DFT results

DFT (r2SCAN) run on PdZnIn4 (101) [#123], 14.8 Å film finished: surface energy = 0.7 J/m2
hybrid DFT (HSE06) run on Ta5Ni8 (10-11) [#166], 12.2 Å film (remark: doubtful: it includes the strain energy of another functional's geometry) finished: surface energy = 2.6 J/m2
DFT (r2SCAN) run on Y3Ni2Zn (101) [#123], 6.5 Å film finished: surface energy = 1.5 J/m2
hybrid DFT (HSE06) run on Ir2CuAl4 (0001) [#166], 13.3 Å film (remark: doubtful: it includes the strain energy of another functional's geometry) finished: surface energy = 1.7 J/m2
hybrid DFT (HSE06) run on orthorhombic barium germanate (100), 4.6 Å film finished: surface energy = 0.5 J/m2
vdW-DF-C09 run on LaIrAl3 (100) [#107], 10.7 Å film (remark: doubtful: it includes the strain energy of another functional's geometry) finished: surface energy = 1.7 J/m2
DFT (PBEsol) run on Sc2AsS [R-3m], (10-10) surface, 10.8 Å film finished: surface energy = 1.7 J/m2
optPBE-vdW run on VPt4Pd2 (110) [#12], 3.5 Å film (remark: doubtful: it includes the strain energy of another functional's geometry) finished: surface energy = 1.9 J/m2